Computed values

crystal & space group & case & theory & remark & result \\
\hline
Pt9InSn2 & P4/mmm & neutral Pt vacancy (site 3 of 4), 24-atom cell & r²SCAN & - & mean outward NN displacement Δr around the defect -0.026 angstrom; displacement d$_{max}$ of the most displaced host atom 0.047 angstrom \\
K$_3$LaF$_6$ & C2/m & - & HSE & - & atomic volume 21.0 Å³/atom \\
Y$_8$CTe$_3$S$_3$ & R-3m & neutral Y vacancy (5-fold site), 30-atom cell & r²SCAN & - & mean outward NN displacement Δr around the defect 0.040 angstrom; displacement d$_{max}$ of the most displaced host atom 0.304 angstrom \\
SrLaCoH6 & F-43m & - & HSE & doubtful & maximum spin magnetic moment on a single atom 1.434 μB \\
BaS$_6$ & C2/c & - & r²SCAN & - & calculated energy band gap 1.37 eV \\
BaScV2O8 & P-3m1 & neutral Ba interstitial, 36-atom cell, from the pure elements & GGA-PBEsol & doubtful & defect formation enthalpy ΔH$_f$ -9.25 eV \\
Ir$_5$Rh$_3$ & Cmmm & Pt dopant on a Rh site (next to 10 Ir and 2 Rh), 1 in 12 & SG4 & doubtful: it includes the strain energy of another functional's geometry & substitutional energy 0.30 eV \\
YScTe3 & P21/m & (010) surface, 4.2 Å film & r²SCAN & - & ionization potential (IP) 5.80 eV \\